Computed values

We ran r²SCAN+U on KTl2CeBr6 (P21/c) and found that its electrons per atom (filled shells, K 3p) is 6.0, its band centre from the valence band top (filled shells, K 3p) is -13.09 eV, its electrons per atom (filled shells, Tl 6s) is 2.0, its band centre from the valence band top (filled shells, Tl 6s) is -4.21 eV, its electrons per atom (filled shells, Tl 6p) is 0.7 and its electrons per atom (filled shells, Ce 5d) is 1.6.
We ran r²SCAN on WNiRhIr intermetallic (I-4m2) and found that its electrons per atom (filled shells, W 5d) is 4.8, its band centre from the Fermi level (filled shells, W 5d) is -3.52 eV, its electrons per atom (filled shells, Ni 3d) is 8.8, its band centre from the Fermi level (filled shells, Ni 3d) is -1.83 eV, its electrons per atom (filled shells, Rh 4d) is 8.2 and its band centre from the Fermi level (filled shells, Rh 4d) is -3.28 eV.
When CsTl2LaBr6 (R3) is calculated with r²SCAN+rVV10, the hole mass (in the ab plane) is 1.4 m_e and the hole mass (along c) is 2.2 m_e.
When FeMgO4Si (Pnma) is calculated with r²SCAN+U, the log moment slope with log volume is 0.05 and the hydrostatic bulk modulus is 133 GPa.
We ran r²SCAN+rVV10 shifted to the HSE06 gap on K2BaCeSe4 (P2/m) and found that its refractive index at long wavelengths is 2.28, its electronic permittivity is 5.22, its refractive index at 589 nm is 2.75, its birefringence at long wavelengths is 0.230, its birefringence at 589 nm is 0.560 and its onset of direct absorption at 1 per μm is 2.00 eV.
When Ge2Nb2O7 (P21) is calculated with r²SCAN, the mean Bader basin volume (Ge) is 16.9 Å³, the mean Bader basin volume (Nb) is 9.5 Å³ and the mean Bader basin volume (O) is 14.0 Å³.
When Mg3Pt12Ga intermetallic (P4/mmm) is calculated with r²SCAN, the mean Bader charge (Mg) is 1.66 e, the mean Bader charge (Pt) is -0.50 e and the mean Bader charge (Ga) is 0.99 e.
We ran r²SCAN on ThIr2Zn2 intermetallic (P4/mmm) and found that its resistivity times mean free path along worst axis is 23.8 ×10⁻¹⁶ Ω m².
We ran r²SCAN on Rh2InGe (Pmmn) and found that its states at the Fermi level per eV per atom of its element (Rh 4d) is 0.34, its states at the Fermi level per eV per atom of its element (In 5s) is 0.043, its states at the Fermi level per eV per atom of its element (In 5p) is 0.32, its states at the Fermi level per eV per atom of its element (Ge 4s) is 0.068 and its states at the Fermi level per eV per atom of its element (Ge 4p) is 0.17.
We ran r²SCAN+rVV10 on KOsBr6 (C2/c) and found that its volume is 31 Å³/atom.
When CeFe4As12 (Im-3) is calculated with r²SCAN, the spin polarisation at Fermi level is 100 %.
When nickel aluminum germanide (NiAl6Ge2) (P-62m) is calculated with r²SCAN, the colour CIELAB (L*) is 86, the colour CIELAB (a*) is 1, the colour CIELAB (b*) is -1 and the colour CIELAB (C*) is 2.
We ran r²SCAN+rVV10 on magnesium cadmium chloride (MgCd5Cl12) (C2/m) and found that its hole density of states mass is 19 m_e, its effective density of valence states at 300 K is 2.2e+21 per cm³ and its distance to the next valence band is 0.00 eV.
When lithium silver selenide (LiAgSe) (Fddd) is calculated with r²SCAN, the hole mass (along a) is 0.24 m_e, the hole mass (along b) is 2.6 m_e and the hole mass (along c) is 4.4 m_e.
When K3Cr(CN)6 (P21/c) is calculated with HSE, the computed band gap is 4.6 eV.
When VFeRhPt intermetallic (Pmmm) is calculated with r²SCAN, the magnetic moment is 0.4 μB/atom.
When As2Ge3P (C2/m) is calculated with r²SCAN+rVV10 shifted to the HSE06 gap, the refractive index at long wavelengths is 3.51, the electronic permittivity is 12.3, the refractive index at 589 nm is 4.07, the birefringence at long wavelengths is 0.017, the birefringence at 589 nm is 0.474 and the onset of direct absorption at 1 per μm is 1.39 eV.
When Br4FNp (I4/m) is calculated with r²SCAN+rVV10, the field gradient Vzz (Br) is 14.5 ×10²¹ V/m², the field gradient's asymmetry (Br) is 0.22, the quadrupole coupling size (Br) is 108 MHz, the highest NQR line (Br) is 54.5 MHz, the field gradient Vzz (F) is 6.17 ×10²¹ V/m² and the field gradient's asymmetry (F) is 0.00.
We ran r²SCAN+rVV10 on CaYAuTe3 (P21/m) and found that its energy above hull is 32 meV/atom, its cohesive energy is 4.31 eV/atom, its density is 6.70 g/cm³ and its formation energy with spin-orbit coupling is -1.316 eV/atom.
We ran HSE on thallium bromide (TlBr2) (I41/a) and found that its computed least direct gap is 2.52 eV, its computed band gap with spin-orbit coupling is 2.37 eV and its computed least direct gap with spin-orbit coupling is 2.49 eV.
When MgCuGe (P4/nmm) is calculated with r²SCAN, the absorption of a small sphere in water (400 to 700 nm) is 17 μm²/μm³ and the absorption of a small sphere in water (700 to 1350 nm) is 6.2 μm²/μm³.
We ran r²SCAN on CaScMg4 intermetallic (C2/m) and found that its width of hyperbolic range is 0.00 eV and its mean interband ε2 from 800 to 2500 nm is 37.
We ran r²SCAN+rVV10 on sodium chromium titanium telluride (Na2Cr2TiTe6) (C2/m) and found that its volume is 28 Å³/atom.
When BaInGe (P3m1) is calculated with r²SCAN, the electrons per atom (filled shells, Ge 4s) is 1.4, the band centre from the Fermi level (filled shells, Ge 4s) is -8.47 eV, the electrons per atom (filled shells, Ge 4p) is 3.3 and the band centre from the Fermi level (filled shells, Ge 4p) is -2.41 eV.